{"formula": "YAlF₆", "sg": "R-3", "xc": "r²SCAN0", "E_form [eV per atom]": -4.26}
{"formula": "LaGdAgSbTe₂", "sg": "Cmcm", "xc": "r2SCAN meta-GGA", "E_form [eV per atom]": -1.26}
{"formula": "LiThIr₂", "sg": "Fm-3m", "case": "ISPIN = 1", "xc": "r2SCAN meta-GGA", "E_form [eV per atom]": -0.46}
{"formula": "Sc3IrC4", "sg": "Immm", "xc": "r2SCAN meta-GGA", "E_form [eV per atom]": -0.62}
{"formula": "RaBaBr4", "sg": "I41/amd", "xc": "r²SCAN+rVV10", "E_form [eV per atom]": -2.51}
{"formula": "hexagonal YInO₃", "sg": "P6₃cm", "xc": "r2SCAN meta-GGA", "E_form [eV per atom]": -2.86}
{"formula": "CrSI", "sg": "P4₂/mmc", "xc": "DFT (PBE)", "E_form [eV per atom]": -0.54}
{"formula": "H₈P₂O₉", "sg": "P1", "case": "ISPIN = 1", "xc": "r²SCAN+rVV10", "E_form [eV per atom]": -1.52}
{"formula": "FeOBr", "sg": "Pmmn", "xc": "r²SCAN+U", "E_form [eV per atom]": -1.23}
{"formula": "Bi2B6O9S3", "sg": "P-1", "xc": "r²SCAN+rVV10", "E_form [eV per atom]": -1.99}
{"formula": "LiLaMn₂O₆", "sg": "Pmc2₁", "xc": "r2SCAN meta-GGA", "E_form [eV per atom]": -2.48}
{"formula": "Pd₃Bi₂S₂", "sg": "I2₁3", "xc": "r2SCAN meta-GGA", "E_form [eV per atom]": -0.39}